Simulation summary

r²SCAN predicts that ScMgAu intermetallic (P-62m) has a shear modulus of 23.9 GPa, a Young modulus of 65.7 GPa, a Poisson coefficient of 0.37, a volumetric mass density of 7.34 g/cc, a bulk modulus of elasticity of 85.8 GPa and an elastic anisotropy (universal index) of 2.5.

r²SCAN predicts that BaCu2Sn2 (I4/mmm) has a CIELAB lightness L* of 75, a CIELAB a* (+ red, − green) of -2, a CIELAB yellow-blue coordinate b* of -1 and a C*_ab of 2.

r²SCAN gives La3Pt3Ga8 intermetallic (C2/m) an interband imaginary permittivity ε″ at 0.5 eV of 71, an interband imaginary permittivity ε″ at 0.75 eV of 53, an interband imaginary permittivity ε″ at 1 eV of 42, an interband imaginary permittivity ε″ at 1.25 eV of 35, an interband imaginary permittivity ε″ at 1.5 eV of 30 and an interband imaginary permittivity ε″ at 2 eV of 24.

r²SCAN predicts that Ba3Ga2NbO9 (barium gallium niobium oxide) (P-3m1) has a ρλ product along the least favorable axis of 544 ×10⁻¹⁶ Ω m² and a current spin polarization of -100 %.

r2SCAN+rVV10 shifted to the HSE06 gap predicts that LiPb2YTe4 (lithium lead yttrium telluride) (P2/m) has a n at 589 nm along the indicatrix axis 51° from the crystallographic c axis of 4.13, a n (E ∥ b, λ = 589 nm) of 4.15 and a refractive index at 589 nm in a direction 32° from the a axis of 4.25.

r2SCAN with spin–orbit coupling predicts that K4TeO5 (I4) has a magnitude of the valence-band spin splitting of 0.00 meV and a conduction-band spin splitting Δ_c of 0.00 meV.

r2SCAN+rVV10 shifted to the HSE06 gap gives C30H26MnN4O4S2 (P-1) a theoretical absorption onset energy minus bandgap of 0.85 eV, a direct absorption onset at α = 10 μm⁻¹ of 3.40 eV, a direct-transition absorption coefficient α(589 nm) of 0.00 per μm and an ideal solar cell efficiency η (thickness L = 0.5 μm, direct absorption) of 2.9 %.

r²SCAN gives FeNi6Ag intermetallic (P4/mmm) a Fe magnetic moment of 3.12 Bohr magnetons.